First-principles data

We ran the Bethe-Salpeter equation (on r2SCAN's bands) on cubic perovskite thallium cadmium fluoride and found that its lowest singlet exciton binding energy from the Bethe–Salpeter equation is 0.796 eV, its first bright exciton energy above S1 is 0.000 meV, its total oscillator strength f_tot of the first bright exciton is 11.10 per nm³ and its exciton singlet–triplet splitting is 560.3 meV.
We ran the Bethe-Salpeter equation (on r2SCAN's bands) on KBaInBr4 in Cc and found that its lowest singlet exciton binding energy from the Bethe–Salpeter equation is 0.688 eV, its first bright exciton energy above S1 is 218 meV, its energy difference ΔE between the first non-dark singlet state and the lowest singlet state is 97 meV and its exciton singlet–triplet splitting is 650.7 meV.
When SrCS3 in R3c is calculated with the Bethe-Salpeter equation (on r2SCAN's bands), the lowest singlet exciton binding energy from the Bethe–Salpeter equation is 0.588 eV, the energy difference ΔE between the first non-dark singlet state and the lowest singlet state is 433 meV and the exciton singlet–triplet splitting is 143.3 meV.
When PSBr in #57 is calculated with the Bethe-Salpeter equation (on r2SCAN's bands), the lowest singlet exciton binding energy from the Bethe–Salpeter equation is 0.592 eV, the first bright exciton energy above S1 is 21 meV, the total oscillator strength f_tot of the first bright exciton is 1.19 per nm³, the oscillator strength f of the lowest-energy bright exciton, maximized over light polarization is 3.6 per nm³ and the exciton singlet–triplet splitting is 357.6 meV.
When huanzalaite (magnesium tungstate) is calculated with the Bethe-Salpeter equation (on r2SCAN's bands), the lowest singlet exciton binding energy from the Bethe–Salpeter equation is 1.190 eV, the first bright exciton energy above S1 is 136 meV, the total oscillator strength f_tot of the first bright exciton is 1.34 per nm³, the oscillator strength f of the lowest-energy bright exciton, maximized over light polarization is 4.0 per nm³ and the exciton singlet–triplet splitting is 280.8 meV.
We ran the Bethe-Salpeter equation (on r2SCAN's bands) on sodium amide in #59 and found that its lowest singlet exciton binding energy from the Bethe–Salpeter equation is 0.884 eV, its first bright exciton energy above S1 is 0.000 meV, its total oscillator strength f_tot of the first bright exciton is 1.50 per nm³, its oscillator strength f of the lowest-energy bright exciton, maximized over light polarization is 4.5 per nm³ and its exciton singlet–triplet splitting is 184.8 meV.
When hafnium nitride chloride in #59 is calculated with the Bethe-Salpeter equation (on r2SCAN's bands), the lowest singlet exciton binding energy from the Bethe–Salpeter equation is 0.381 eV and the first bright exciton energy above S1 is 0.000 meV.
We ran the Bethe-Salpeter equation (on r2SCAN's bands) on K2NaPO4 in #121 (gap: G0W0) and found that its lowest singlet exciton binding energy from the Bethe–Salpeter equation is 1.329 eV, its first bright exciton energy above S1 is 717 meV, its total oscillator strength f_tot of the first bright exciton is 0.52 per nm³, its oscillator strength f of the lowest-energy bright exciton, maximized over light polarization is 0.8 per nm³ and its exciton singlet–triplet splitting is 134.3 meV.
When cesium hexachlorocerate(IV) in #225 is calculated with the Bethe-Salpeter equation (on r2SCAN's bands), the lowest singlet exciton binding energy from the Bethe–Salpeter equation is 1.904 eV, the first bright exciton energy above S1 is 297 meV, the total oscillator strength f_tot of the first bright exciton is 0.20 per nm³ and the exciton singlet–triplet splitting is 38.0 meV.
We ran the Bethe-Salpeter equation (on r2SCAN's bands) on Ba2RuH6 in Fm-3m and found that its lowest singlet exciton binding energy from the Bethe–Salpeter equation is 1.062 eV and its exciton singlet–triplet splitting is 217.5 meV.
We ran the Bethe-Salpeter equation (on r2SCAN's bands) on K3SnS3 in #148 and found that its lowest singlet exciton binding energy from the Bethe–Salpeter equation is 0.780 eV, its first bright exciton energy above S1 is 0.000 meV, its total oscillator strength f_tot of the first bright exciton is 1.29 per nm³, its oscillator strength f of the lowest-energy bright exciton, maximized over light polarization is 3.9 per nm³ and its exciton singlet–triplet splitting is 521.5 meV.
We ran the Bethe-Salpeter equation (on r2SCAN's bands) on K3GaBr4 in #221 and found that its lowest singlet exciton binding energy from the Bethe–Salpeter equation is 0.424 eV, its first bright exciton energy above S1 is 0.000 meV, its energy difference ΔE between the first non-dark singlet state and the lowest singlet state is 0.000 meV, its total oscillator strength f_tot of the first bright exciton is 3.26 per nm³, its oscillator strength f of the lowest-energy bright exciton, maximized over light polarization is 3.3 per nm³ and its exciton singlet–triplet splitting is 386.3 meV.
When Hg3SiO2F6 in #164 is calculated with the Bethe-Salpeter equation (on r2SCAN's bands), the lowest singlet exciton binding energy from the Bethe–Salpeter equation is 0.915 eV, the first bright exciton energy above S1 is 820 meV and the exciton singlet–triplet splitting is 395.7 meV.
We ran the Bethe-Salpeter equation (on r2SCAN's bands) on CsInO2 in #122 and found that its lowest singlet exciton binding energy from the Bethe–Salpeter equation is 0.416 eV, its first bright exciton energy above S1 is 0.000 meV, its total oscillator strength f_tot of the first bright exciton is 0.87 per nm³ and its exciton singlet–triplet splitting is 105.6 meV.
When NH4NO2 in #44 is calculated with the Bethe-Salpeter equation (on r2SCAN's bands), the lowest singlet exciton binding energy from the Bethe–Salpeter equation is 4.600 eV, the first bright exciton energy above S1 is 3238 meV, the total oscillator strength f_tot of the first bright exciton is 0.14 per nm³, the oscillator strength f of the lowest-energy bright exciton, maximized over light polarization is 0.4 per nm³ and the S1–T1 exciton energy gap is 1112.4 meV.
We ran the Bethe-Salpeter equation (on r2SCAN's bands) on zinc tungstate in #13 and found that its lowest singlet exciton binding energy from the Bethe–Salpeter equation is 0.498 eV, its first bright exciton energy above S1 is 0.000 meV, its energy difference ΔE between the first non-dark singlet state and the lowest singlet state is 0.000 meV, its total oscillator strength f_tot of the first bright exciton is 0.51 per nm³, its oscillator strength f of the lowest-energy bright exciton, maximized over light polarization is 1.5 per nm³ and its exciton singlet–triplet splitting is 177.9 meV.
When BaCaCl8 in #12 is calculated with the Bethe-Salpeter equation (on r2SCAN's bands), the lowest singlet exciton binding energy from the Bethe–Salpeter equation is 2.774 eV, the first bright exciton energy above S1 is 1919 meV, the total oscillator strength f_tot of the first bright exciton is 0.70 per nm³, the oscillator strength f of the lowest-energy bright exciton, maximized over light polarization is 2.1 per nm³ and the exciton singlet–triplet splitting is 859.2 meV.
When TiGe2O6 in R3 is calculated with the Bethe-Salpeter equation (on r2SCAN's bands), the lowest singlet exciton binding energy from the Bethe–Salpeter equation is 0.974 eV, the first bright exciton energy above S1 is 0.000 meV, the total oscillator strength f_tot of the first bright exciton is 0.17 per nm³ and the exciton singlet–triplet splitting is 183.3 meV.
When KYAs2O7 in #5 (gap: G0W0) is calculated with the Bethe-Salpeter equation (on r2SCAN's bands), the lowest singlet exciton binding energy from the Bethe–Salpeter equation is 1.279 eV, the first bright exciton energy above S1 is 0.000 meV, the energy difference ΔE between the first non-dark singlet state and the lowest singlet state is 0.000 meV, the total oscillator strength f_tot of the first bright exciton is 0.12 per nm³, the oscillator strength f of the lowest-energy bright exciton, maximized over light polarization is 0.3 per nm³ and the exciton singlet–triplet splitting is 364.7 meV.
When K5V3F20 in #12 is calculated with the Bethe-Salpeter equation (on r2SCAN's bands), the lowest singlet exciton binding energy from the Bethe–Salpeter equation is 2.562 eV, the energy difference ΔE between the first non-dark singlet state and the lowest singlet state is 843 meV and the exciton singlet–triplet splitting is 195.7 meV.
We ran the Bethe-Salpeter equation (on r2SCAN's bands) on Rb3IF2 in P-3m1 and found that its lowest singlet exciton binding energy from the Bethe–Salpeter equation is 0.713 eV, its first bright exciton energy above S1 is 0.000 meV, its total oscillator strength f_tot of the first bright exciton is 0.18 per nm³ and its exciton singlet–triplet splitting is 55.7 meV.
We ran the Bethe-Salpeter equation (on r2SCAN's bands) on K2CuNbS4 in #70 and found that its lowest singlet exciton binding energy from the Bethe–Salpeter equation is 1.006 eV, its first bright exciton energy above S1 is 371 meV, its total oscillator strength f_tot of the first bright exciton is 0.14 per nm³, its oscillator strength f of the lowest-energy bright exciton, maximized over light polarization is 0.4 per nm³ and its exciton singlet–triplet splitting is 176.4 meV.
When Rb2LiH2(BH4) in #115 is calculated with the Bethe-Salpeter equation (on r2SCAN's bands), the lowest singlet exciton binding energy from the Bethe–Salpeter equation is 0.937 eV and the exciton singlet–triplet splitting is 269.0 meV.
We ran the Bethe-Salpeter equation (on r2SCAN's bands) on SnPoF6 in #225 and found that its lowest singlet exciton binding energy from the Bethe–Salpeter equation is 0.367 eV and its first bright exciton energy above S1 is 0.000 meV.